[DFT-PBE] rhombohedral ScInN₂ [#166], uniaxially strained by +1.5% along [0001], zero transverse strain: static dielectric constant κ = 55
[DFT-PBEsol] Hf₂S₂SeTe, freestanding sheet, biaxial in-plane strain ε = +1.2%: E_strained − E_unstrained = 2.599 meV per atom, average in-plane stress (tensile positive) = 0.918 N/m, mean density of states in a window of roughly ±0.2 eV centred on EF = 0.077 states/eV per atom
[DFT-PBEsol] hexagonal Rb₂ThF₆ [#189]: Hill shear modulus = 19.15 GPa, modulus of elasticity (Hill average) = 50.34 GPa, c11 = 67.68 GPa, c12 = 34.68 GPa, c13 = 21.64 GPa
[rev-vdW-DF2] orthorhombic Al₃B₅N₈ [#25], 4 GPa: unit cell dimension a = 5.422 angstrom, b-axis length = 6.037 angstrom, lattice constant c = 4.808 angstrom, density = 2.607 g/cm3, mean nearest-neighbour (NN) spacing = 1.507 angstrom, minimum distance from B to its nearest neighbors = 1.384 angstrom
[HSE06@PBE] GaAlN2 [P3m1], +0.5% uniaxial strain along [1-100]: calculated minimum direct energy gap = 4.185 eV
[DFT-PBEsol] hexagonal Ba₂CuS₃ [#174], 3 GPa (remark: doubtful: the average over energy may be far from the value at the Fermi level itself, and can even change the other way): mean density of states in a window of roughly ±0.2 eV centred on EF = 0.966 states/eV per atom
[Stillinger-Weber (force field)] monoclinic Cd₃HgZnSe₅ [#9]: Hill shear modulus = 28.30 GPa, modulus of elasticity (Hill average) = 72.65 GPa, ω_max(Γ) of the simulation cell = 299.8 cm⁻¹, configurational energy relative to the ordered Cm structure containing 33% unlike pairs = -1.958 meV per atom, isotropic Poisson ratio (VRH) = 0.283, polycrystalline longitudinal sound velocity = 3.886 km/s
[DFT-PBE] orthorhombic W₂TiVO₈ [#71], (001)-plane biaxial strain: -1.2% (remark: not the ground state): magnetic moment per atom = 0.2 Bohr magnetons per atom
[DFT-PBE] tetragonal Ba₃ZrSn₂O₉ [#123], (001)-plane biaxial strain: +1.2%: me* = 0.23 mₑ
[SevenNet-l3i5 (machine-learned potential)] monoclinic OsFeSb₃As [#6]: Hill shear modulus = 44.03 GPa, modulus of elasticity (Hill average) = 116.8 GPa
[DFT (LDA)] orthorhombic RuCuAl₄ [#65], (100)-plane biaxial strain: -1%: volume = 13 Å³/atom
[DFT (LDA)] rhombohedral Zn₂SSe [#160]: calculated minimum direct energy gap = 1.107 eV